Calculated properties

the gas-phase protolysis BBr3 + CH3C(O)OH → BBr2OC(CH3)(O) + HBr | PBE0-D3(BJ)//ωB97X-D3(BJ) (remark: the same calculation in ωB97M-V missed its lab check on activation energies; the saddle lies below the separated products) | activation enthalpy at 298 K (from separated reactants, singlet path): -31.7 kJ/mol
the gas-phase protolysis MoI4 + N2H4 → Mo(NH2NH)I3 + HI | PBE0-D3(BJ)//ωB97X-D3(BJ) (remark: the same calculation in ωB97M-V missed its lab check on activation energies; the saddle lies below the separated products) | activation enthalpy at 298 K (from separated reactants, triplet path): -21.3 kJ/mol
gas-phase reaction MoCp2 + Si(OH)(CH3)(OSiH3)2 → MoH(OSi(CH3)(OSiH3)2)Cp2, second reactant: a molecular model of a silanol beside a methyl; surface modeled: a low-k organosilicate | ωB97M-V//ωB97X-D3(BJ) (remark: not checked against measurements) | activation enthalpy at 298 K (from separated reactants, singlet path): 24.3 kJ/mol
MoH$_{2}$Cl$_{2}$ + BH$_{3}$ → MoH$_{3}$Cl + BH$_{2}$Cl (gas-phase ligand exchange) | CCSD(T)//ωB97X-D3(BJ) (remark: not checked against measurements; the saddle lies below the separated products; its basis overbinds saddles with such heavy atoms, so the barrier is probably too low) | activation enthalpy at 298 K (from separated reactants, triplet path): -39.6 kJ/mol
gas-phase reaction MoCp2 + Si(OH)(NH2)3 → MoH(OSi(NH2)3)Cp2, second reactant: a molecular model of a silanol on nitride; surface modeled: silicon nitride | PBE0-D3(BJ)//ωB97X-D3(BJ) (remark: not checked against measurements) | activation enthalpy at 298 K (from separated reactants, singlet path): 32.5 kJ/mol
the gas-phase protolysis Ta(CH3)3Cl2 + CH3C(O)OH → Ta(CH3C(O)O)(CH3)3Cl + HCl | PW6B95-D3(BJ)//ωB97X-D3(BJ) (remark: the same calculation in ωB97M-V missed its lab check on activation energies; the saddle lies below the separated products) | activation enthalpy at 298 K (from separated reactants, singlet path): -2.2 kJ/mol
gas-phase ligand exchange via proton transfer TaF$_{5}$ + CH$_{3}$C(O)OH → Ta(CH$_{3}$C(O)O)F$_{4}$ + HF | CCSD(T)//ωB97X-D3(BJ) (remark: the same calculation in ωB97M-V missed its lab check on activation energies; the saddle lies below the separated products; its basis overbinds saddles with such heavy atoms, so the barrier is probably too low) | activation enthalpy at 298 K (from separated reactants, singlet path): -27.2 kJ/mol
the gas-phase protolysis Al(CH3CH(CH3)O)(CH3)F + HF → Al(CH3CH(CH3)O)F2 + CH4 | PW6B95-D3(BJ)//ωB97X-D3(BJ) (remark: the same calculation in ωB97M-V missed its lab check on activation energies) | activation enthalpy at 298 K (from separated reactants, singlet path): -17.2 kJ/mol